Compound	Space group	System	Method	Remark	Result
LaAsS	Pnma	P substituting for S, 1 in 8	r²SCAN	-	total spin magnetic moment of the cell 1 μ_B; largest single-site spin moment (m_max) 0.474 μ_B
CoSn4	Ccce	-	HSEsol	-	density of electronic states g(E) within roughly 0.2 eV on either side of the Fermi level 0.314 states/eV per atom
orthorhombic copper germanate	Pmma, #51	niobium replacing germanium (Nb_Ge), 1 in 6	r2SCAN+rVV10	not the ground state; doubtful: two programs disagree under rVV10	total spin magnetic moment of the cell 5 μ_B
OsRuFe2P4	Pm	-	r²SCAN	-	bulk modulus K 220 GPa
Ca5Pb3	P63/mcm	(10-11) surface, 10.4 Å film	GGA-PBEsol	-	valence band maximum below the vacuum level 2.3 eV
Ca6AuSb2	P-62m	(10-10) surface, 7.1 Å film	r2SCAN+SOC	-	calculated E_g 0.0 eV
Cs2BaThS4	P2/m	-	optB86b-vdW	doubtful: it includes the strain energy of another functional's geometry	ΔH_f -2.0 eV per atom
MgZrRh	Pnma	-	LDA	-	density of electronic states g(E) within roughly 0.4 eV on either side of the Fermi level 0.629 states/eV per atom
HfIn2Cl2Br4	C2/m, #12	(110) facet, 11.7 Å film	GGA-PBEsol	-	electron affinity χ 3.8 eV
TiS2I2	-	two-dimensional structure	HSE12	-	calculated max. energy gap near E_F 2.089 eV; calculated energy gap between occupied and unoccupied states 2.089 eV
Al5P3As2	C2, #5	(100) facet, 17.6 Å film	r²SCAN	-	surface energy per unit area 1.6 J m-2
intermetallic Nb2IrCo3	P63/mmc, #194	(10-10) facet, 4.1 Å film	GGA-PBEsol	-	calculated E_g 0.0 eV